With optB86b-vdW, we obtain for sodium hexafluoroindate (Na$_{3}$InF$_{6}$) (space group Fm-3m, #225) a theoretical band gap of 4.9 eV.

Calculations on Pb2GeTe3 (space group P3m1) with MACE-MPA-0 (machine-learned potential) (remark: doubtful) yield a formation energy of -0.3 eV/atom.